In the lab, Cu0.2Au0.8 (alloy) shows a mean surface energy of 1.14 J/m² (1123 K). With DFT-PBE, we obtain for the (10-11) surface of Au4Cu (R-3m) (7.6 Å film) a surface energy of 0.91 J/m^2.

With DFT-PBE, we obtain for the (100) Co₂ZrSi₂ surface (I4/mmm, No. 139) (7.4 Å thick) (remark: doubtful: it includes the strain energy of another functional's geometry) a surface energy of 2.58 J/m^2.

Calculations on the (112̄0) Cu₂InAlO₄ surface (P3̄m1, No. 164) (7.8 Å thick) with PBE+U+D3(BJ) (remark: doubtful: it includes the strain energy of another functional's geometry) yield a surface energy of 1.15 J/m^2.

Calculations on the (112̄0) GeC surface (R3̄m, No. 166) (13.0 Å thick) with DFT-PBEsol (remark: doubtful: it includes the strain energy of another functional's geometry) yield a surface energy of 1.52 J/m^2.

With DFT-PBEsol, we obtain for the (110) surface of Fe3Al (Fm-3m) (6.0 Å film) a surface energy of 2.50 J/m^2.

Calculations on the (100) tetragonal HfO₂ surface (3.6 Å thick) with DFT-r2SCAN yield a surface energy of 1.09 J/m^2.

With DFT-PBEsol, we obtain for the (110) chalcopyrite LiGaSe₂ surface (10.4 Å thick) a surface energy of 0.46 J/m^2.

Calculations on the (110) IrCoAl₂ surface (Fm3̄m, No. 225) (12.4 Å thick) with RPBE (remark: doubtful: it includes the strain energy of another functional's geometry) yield a surface energy of 1.70 J/m^2.

With PET-OMat-S (machine-learned potential), we obtain for the (112̄0) CdSnMoO₆ surface (P312, No. 149) (10.7 Å thick) a surface energy of 0.84 J/m^2.

Calculations on the (010) InSb surface (Pmmn, No. 59) (17.5 Å thick) with MACE-MPA-0 (machine-learned potential) yield a surface energy of 0.25 J/m^2.

With PET-OMat-S (machine-learned potential), we obtain for the (010) surface of PtPdGe2 (Pmc21) (18.4 Å film) a surface energy of 1.34 J/m^2.

As measured, Co (Fm-3m) has a mean surface energy of 2.282 J/m² (high temperature, near melting point). With rev-vdW-DF2, we obtain for the (001) Co surface (Fm3̄m, No. 225) (12.1 Å thick) (remark: doubtful: it includes the strain energy of another functional's geometry) a surface energy of 2.88 J/m^2.

With DFT-PBE, we obtain for the (010) Ag₂GeS₃ surface (Cmc2₁, No. 36) (6.9 Å thick) (remark: doubtful: it includes the strain energy of another functional's geometry) a surface energy of 0.20 J/m^2.

With DFT-PBEsol, we obtain for the (112̄0) Ba₂N surface (R3̄m, No. 166) (9.8 Å thick) a surface energy of 0.34 J/m^2.

With revPBE, we obtain for the (100) surface of In2GaP2As (Imm2) (8.2 Å film) (remark: doubtful: it includes the strain energy of another functional's geometry) a surface energy of 0.45 J/m^2.

Calculations on the (010) MgZnO₂ surface (Cm, No. 8) (6.5 Å thick) with DFT (LDA) yield a surface energy of 1.62 J/m^2.